| Formula | Space group | System | Theory | Result |
|---|---|---|---|---|
| monoclinic ordered GaP0.5As0.5 | Pm, No. 6 | +2.4% equibiaxial strain in (010), other strain components zero | LDA | average nearest-neighbor distance ⟨dNN⟩ 2.403 angstrom; shortest center-to-vertex distance in the P coordination polyhedron 2.382 angstrom; d_max from P to its first coordination shell 2.423 angstrom |
| monoclinic ordered AlP0.4As0.6 | Cm, No. 8 | with the lattice vectors of Ga5P2As3 | PBEsol | average nearest-neighbor distance ⟨dNN⟩ 2.394 angstrom; average distance from the Al site to its 4 nearest neighbors 2.412 angstrom |
| monoclinic HfZrV2S8 | P2/m, No. 10 | shear strain of +2.25% between the [010] and [100] directions | PBE+D3(BJ) | average nearest-neighbor distance ⟨dNN⟩ 2.408 angstrom; shortest center-to-vertex distance in the V coordination polyhedron 2.383 angstrom; d_max from V to its first coordination shell 2.400 angstrom |
| SnSTe | - | sheet | PBE | average nearest-neighbor distance ⟨dNN⟩ 2.823 angstrom; thickness excluding van der Waals radii 4.036 angstrom; unit cell dimension a 3.636 angstrom; average distance from the Sn site to its 3 nearest neighbors 2.603 angstrom |
| SnGe3Si2N8 | Pm | +3% shear strain between [010] and [001] | PBE | average nearest-neighbor distance ⟨dNN⟩ 1.808 angstrom; shortest center-to-vertex distance in the Sn coordination polyhedron 1.970 angstrom; d_max from Sn to its first coordination shell 2.029 angstrom |
| InGaAlN3 | Cm | +1.12% shear strain between [001] and [010] | PBE | average nearest-neighbor distance ⟨dNN⟩ 1.958 angstrom; shortest center-to-vertex distance in the In coordination polyhedron 2.110 angstrom; d_max from In to its first coordination shell 2.175 angstrom |
| monoclinic Cu3GeO4 | Cm, No. 8 | with the lattice vectors of Sn3GeO4 | rVV10 | average nearest-neighbor distance ⟨dNN⟩ 1.901 angstrom; average distance from the Cu site to its 4 nearest neighbors 2.114 angstrom |
| cubic EuZn3 | Fm-3m, No. 225 | with the lattice vectors of EuAu3 | PBEsol | average nearest-neighbor distance ⟨dNN⟩ 2.979 angstrom; average distance from the Zn site to its 8 nearest neighbors 2.979 angstrom |
| MnFeTe2 | - | nanosheet, uniaxial strain εyy = +2%, y in-plane and ⊥ shortest lattice vector | PBEsol | average nearest-neighbor distance ⟨dNN⟩ 2.542 angstrom; thickness excluding van der Waals radii 3.625 angstrom; shortest center-to-vertex distance in the Fe coordination polyhedron 2.540 angstrom; d_max from Fe to its first coordination shell 2.560 angstrom; in-plane lateral strain -2.101 % |
| ZnBi2O6 | P42/mnm | +3% biaxial strain in the (001) plane, other dimensions held | PBE | average nearest-neighbor distance ⟨dNN⟩ 2.150 angstrom; shortest center-to-vertex distance in the O coordination polyhedron 2.140 angstrom; d_max from O to its first coordination shell 2.221 angstrom |
| tetragonal PtNi2 | I4/mmm, No. 139 | with the lattice vectors of PtCu2 | PBE | average nearest-neighbor distance ⟨dNN⟩ 2.541 angstrom; average distance from the Ni site to its 12 nearest neighbors 2.651 angstrom |
| HfZrO4 | P-4m2 | +2.4% biaxial strain in the (001) plane, other dimensions held | PBEsol | average nearest-neighbor distance ⟨dNN⟩ 2.087 angstrom; shortest center-to-vertex distance in the O coordination polyhedron 2.082 angstrom; d_max from O to its first coordination shell 2.092 angstrom |
| RbH | Fm-3m | on the lattice of KH | PBEsol | average nearest-neighbor distance ⟨dNN⟩ 2.802 angstrom; average distance from the Rb site to its 6 nearest neighbors 2.802 angstrom |
| CrCl3 | - | nanosheet | PBE | average nearest-neighbor distance ⟨dNN⟩ 2.357 angstrom; thickness excluding van der Waals radii 2.672 angstrom; unit cell dimension a 6.050 angstrom; average distance from the Cl site to its 2 nearest neighbors 2.357 angstrom |
| ordered W0.5Mo0.5O3 | - | nanosheet, both in-plane lattice constants changed by +1.5% | PBE | average nearest-neighbor distance ⟨dNN⟩ 1.815 angstrom; thickness excluding van der Waals radii 6.379 angstrom; shortest center-to-vertex distance in the Mo coordination polyhedron 1.672 angstrom; d_max from Mo to its first coordination shell 1.672 angstrom |
| orthorhombic TiSi | Cmmm, No. 65 | +2.4% equibiaxial strain in (100), other strain components zero | PBEsol | average nearest-neighbor distance ⟨dNN⟩ 2.650 angstrom; shortest center-to-vertex distance in the Si coordination polyhedron 2.650 angstrom; d_max from Si to its first coordination shell 2.867 angstrom |
| hexagonal Ta5N6 | P6_3/mcm, No. 193 | +1.6% [11-20] uniaxial strain, lateral dimensions fixed | PBE | average nearest-neighbor distance ⟨dNN⟩ 2.159 angstrom; shortest center-to-vertex distance in the Ta coordination polyhedron 2.142 angstrom; d_max from Ta to its first coordination shell 2.219 angstrom |
| LaTaO4 | P-4m2 | on the lattice of LuTaO4 | r2SCAN | average nearest-neighbor distance ⟨dNN⟩ 2.146 angstrom; average distance from the La site to its 4 nearest neighbors 2.335 angstrom |
| rhombohedral LiAsO2 | R-3m, No. 166 | with the lattice vectors of LiSbO2 | PBE | average nearest-neighbor distance ⟨dNN⟩ 2.317 angstrom; average distance from the As site to its 6 nearest neighbors 2.279 angstrom |
| tetragonal CaCoNiP2 | I-4m2, No. 119 | +3.6% [001] uniaxial strain, lateral dimensions fixed | PBEsol | average nearest-neighbor distance ⟨dNN⟩ 2.399 angstrom; shortest center-to-vertex distance in the Ca coordination polyhedron 2.985 angstrom; d_max from Ca to its first coordination shell 3.091 angstrom |
| MnSb2F12 | - | nanosheet, uniaxial strain of +1.5% in the sheet plane, transverse to the shortest primitive vector, no Poisson relaxation | r2SCAN | average nearest-neighbor distance ⟨dNN⟩ 1.911 angstrom; thickness excluding van der Waals radii 7.340 angstrom; shortest center-to-vertex distance in the Mn coordination polyhedron 2.114 angstrom; d_max from Mn to its first coordination shell 2.125 angstrom |
| GaAlO3 | Cm | +1.2% shear strain between [001] and [010] | PBE | average nearest-neighbor distance ⟨dNN⟩ 1.842 angstrom; shortest center-to-vertex distance in the Al coordination polyhedron 1.790 angstrom; d_max from Al to its first coordination shell 2.080 angstrom |
| tetragonal Ba2ScTaO6 | P4/mmm, No. 123 | with the lattice vectors of Ba2GaTaO6 | PBE | average nearest-neighbor distance ⟨dNN⟩ 2.156 angstrom; average distance from the Sc site to its 6 nearest neighbors 2.084 angstrom |
| monoclinic Co3NiSi8 | C2/m, No. 12 | +2.4% equibiaxial strain in (100), other strain components zero | PBE | average nearest-neighbor distance ⟨dNN⟩ 2.341 angstrom; shortest center-to-vertex distance in the Co coordination polyhedron 2.325 angstrom; d_max from Co to its first coordination shell 2.370 angstrom |